Simulation summary

PBEsol gives Mg and W co-doped wurtzite AlN (6.25% and 2.08% of cation sites, respectively) (stress-free, one quasi-random Al44Mg3WN48 cell, uniform polarization reversal through the layered hexagonal structure) (remark: the same calculation in r2SCAN+rVV10 missed its lab check; real films switch at far lower fields) an intrinsic coercive field from the maximum slope of the switching path, forward of 21.7 MV/cm and an intrinsic E<sub>c</sub> from the steepest slope of the path (backward) of 22.9 MV/cm.
r2SCAN gives vacancy-compensated Tb-doped Pca2₁ HfO<sub>2</sub>, Tb on 12.5% of cation sites and vacancies on 3.12% of O sites (stress-free, one quasi-random Hf28Tb4O62 cell, uniform polarization reversal through the tetragonal structure) (remark: the same calculation in r2SCAN+rVV10 missed its lab check; real films switch at far lower fields) an intrinsic coercive field from the maximum slope of the switching path, forward of 10.3 MV/cm and an intrinsic E<sub>c</sub> from the steepest slope of the path (backward) of 2.7 MV/cm.
PBEsol predicts that polar orthorhombic (Pca21) ZrO<sub>2</sub> ((101) film at -1% biaxial strain, uniform polarization reversal through the tetragonal structure) (remark: the same calculation in r2SCAN+rVV10 missed its lab check; real films switch at far lower fields) has an intrinsic coercive field from the maximum slope of the switching path, forward of 10.7 MV/cm and an intrinsic E<sub>c</sub> from the steepest slope of the path (backward) of 10.7 MV/cm.
r2SCAN gives cation-deficient wurtzite Al<sub>0.75</sub>Sc<sub>0.25</sub>N with 2.08% of cation sites vacant to compensate Hf on 6.25% of cation sites ((0001) film at -3% biaxial strain, one quasi-random Al32Sc12Hf3N48 cell, uniform polarization reversal through the layered hexagonal structure) (remark: the same calculation in r2SCAN+rVV10 missed its lab check; real films switch at far lower fields) an intrinsic coercive field from the maximum slope of the switching path, forward of 32.8 MV/cm and an intrinsic E<sub>c</sub> from the steepest slope of the path (backward) of 33.3 MV/cm.
r2SCAN+rVV10 gives vacancy-compensated Gd-doped Pca2₁ Hf<sub>0.75</sub>Zr<sub>0.25</sub>O<sub>2</sub>, Gd on 12.5% of cation sites and vacancies on 3.12% of O sites (stress-free, one quasi-random Hf21Zr7Gd4O62 cell, uniform polarization reversal with oxygen crossing the cation planes, through Pbcm) (remark: this method missed its lab check; real films switch at far lower fields) an intrinsic coercive field from the maximum slope of the switching path, forward of 20.7 MV/cm and an intrinsic E<sub>c</sub> from the steepest slope of the path (backward) of 30.0 MV/cm.
r2SCAN predicts that wurtzite AlN with In on 12.5% of the cation sites and Gd on 12.5% of the cation sites (stress-free, one quasi-random Al36In6Gd6N48 cell, uniform polarization reversal through the layered hexagonal structure) (remark: the same calculation in r2SCAN+rVV10 missed its lab check; real films switch at far lower fields) has an intrinsic coercive field from the maximum slope of the switching path, forward of 31.4 MV/cm and an intrinsic E<sub>c</sub> from the steepest slope of the path (backward) of 31.3 MV/cm.
LDA gives Zn and Sn co-doped wurtzite AlN (4.17% and 4.17% of cation sites, respectively) (stress-free, one quasi-random Al44Zn2Sn2N48 cell, uniform polarization reversal through the layered hexagonal structure) (remark: the same calculation in r2SCAN+rVV10 missed its lab check; real films switch at far lower fields) an intrinsic coercive field from the maximum slope of the switching path, forward of 28.5 MV/cm and an intrinsic E<sub>c</sub> from the steepest slope of the path (backward) of 28.8 MV/cm.
r2SCAN+rVV10 gives Y/Ta co-substituted Pca2₁ HfO<sub>2</sub> (Y on 6.25% of cation sites, Ta on 6.25% of cation sites) ((001) film at 0% biaxial strain, one quasi-random Hf28Y2Ta2O64 cell, uniform polarization reversal with oxygen crossing the cation planes, through Pbcm) (remark: this method missed its lab check; real films switch at far lower fields) an intrinsic coercive field from the maximum slope of the switching path, forward of 17.8 MV/cm and an intrinsic E<sub>c</sub> from the steepest slope of the path (backward) of 17.8 MV/cm.
r2SCAN+rVV10 gives polar orthorhombic (Pca21) HfO2 with Mg on 3.12% of the cation sites and W on 3.12% of the cation sites (stress-free, one quasi-random Hf30MgWO64 cell, uniform polarization reversal with the polar and spacer layers swapping roles) (remark: this method missed its lab check; real films switch at far lower fields) an intrinsic coercive field from the maximum slope of the switching path, forward of 12.8 MV/cm and an intrinsic E<sub>c</sub> from the steepest slope of the path (backward) of 12.9 MV/cm.